DFT results

1. TiAuAl in I4mm: r²SCAN formation energy -0.46 eV/atom
2. ZnHf2S4 in P-3m1: r²SCAN formation energy -1.40 eV/atom
3. TiNbVO6 in C2/m: r²SCAN formation energy -3.00 eV/atom
4. Pt2GeP2S in Pm: HSE06 formation energy -0.72 eV/atom
5. RaTe in Fm-3m: r2SCAN+rVV10 formation energy -1.99 eV/atom
6. SrLaC4 in I4_1/amd: r²SCAN formation energy -0.21 eV/atom
7. delta-BiB3O6, spin polarisation off: r²SCAN formation energy -2.30 eV/atom
8. Ti2VO6 in P4_2/mnm: r2SCAN+U formation energy -3.00 eV/atom